Computed values

- Sc-doped wurtzite GaN with Sc on 16.7% of cation sites, stress-free, Ga40Sc8N48 SQS supercell, one configuration, monodomain: PBEsol (remark: not checked against measurements) elastic stiffness C11 301 GPa, elastic stiffness C12 133 GPa, elastic stiffness C13 111 GPa, elastic stiffness C33 294 GPa, elastic stiffness C44 79 GPa
- Y-doped wurtzite GaN with Y on 8.33% of cation sites, stress-free, Ga44Y4N48 SQS supercell, one configuration, monodomain: PBEsol (remark: not checked against measurements) elastic stiffness C11 305 GPa, elastic stiffness C12 129 GPa, elastic stiffness C13 104 GPa, elastic stiffness C33 313 GPa, elastic stiffness C44 81 GPa
- In-doped wurtzite AlN with In on 41.7% of cation sites, stress-free, Al28In20N48 SQS supercell, one configuration, monodomain: HSE06 (remark: not checked against measurements) elastic stiffness C11 314 GPa, elastic stiffness C12 126 GPa, elastic stiffness C13 103 GPa, elastic stiffness C33 322 GPa, elastic stiffness C44 85 GPa
- Sc,V-codoped polar orthorhombic ZrO2 (Pca2₁) with 9.38% Sc and 9.38% V on the cation sites, fully relaxed (zero stress), one Zr26Sc3V3O64 SQS realization, single ferroelectric domain, Voigt axes 1 ∥ long lattice vector and 3 ∥ P counted from fluorite: r2SCAN (remark: not checked against measurements) elastic stiffness C11 272 GPa, elastic stiffness C22 337 GPa, elastic stiffness C33 351 GPa, elastic stiffness C23 118 GPa, elastic stiffness C13 74 GPa, elastic stiffness C12 97 GPa
- polar orthorhombic (Pca21) HfO2 with La on 6.25% of the cation sites and compensating vacancies on 1.56% of the O sites, (001) film at +1% biaxial strain, one quasi-random Hf30La2O63 cell, single domain, axis 1 the long one and 3 along the polarization as counted from fluorite: LDA (remark: not checked against measurements) elastic stiffness C11 350 GPa, elastic stiffness C22 372 GPa, elastic stiffness C33 359 GPa, elastic stiffness C23 125 GPa, elastic stiffness C13 113 GPa, elastic stiffness C12 132 GPa
- polar orthorhombic (Pca21) Hf0.25Zr0.75O2 with uncompensated vacancies on 1.56% of the O sites, stress-free, one quasi-random Zr24Hf8O63 cell, single domain, axis 1 the long one and 3 along the polarization as counted from fluorite: PBEsol (remark: not checked against measurements) elastic stiffness C11 371 GPa, elastic stiffness C22 373 GPa, elastic stiffness C33 351 GPa, elastic stiffness C23 123 GPa, elastic stiffness C13 113 GPa, elastic stiffness C12 149 GPa
- Lu-doped wurtzite GaN with Lu on 16.7% of cation sites, (0001) film, +3% biaxial strain, one Ga40Lu8N48 SQS, single-domain: LDA (remark: not checked against measurements) elastic stiffness C11 269 GPa, elastic stiffness C12 106 GPa, elastic stiffness C13 105 GPa, elastic stiffness C33 246 GPa, elastic stiffness C44 89 GPa
- Sc-substituted wurtzite AlN (50% of all cation sites) with neighboring c-plane cation layers filled one by one, fully relaxed Al24Sc24N48 supercell, single-domain: r2SCAN elastic stiffness C11 281 GPa, elastic stiffness C12 117 GPa, elastic stiffness C13 129 GPa, elastic stiffness C33 228 GPa, elastic stiffness C44 68 GPa